formula, symmetry, method, result, expt.
CdO, P6_3/mmc, r²SCAN, enthalpy of formation -1.21 eV per atom, "CdO (cubic, Fm-3m): formation enthalpy -60.86 kcal/mol (298 K)"
C5H8N4OS, P2_1/c, r2SCAN+rVV10 shifted to the HSE06 gap, threshold energy for direct absorption of 1 per micrometer 4.47 eV; computed E_onset − Eg 0.01 eV; threshold energy for direct absorption of 10 per micrometer 4.51 eV; α_direct at λ = 589 nm 0.00 per μm; maximum theoretical PV efficiency for a 0.5-micrometer-thick absorber (direct absorption only) 0.0 %, -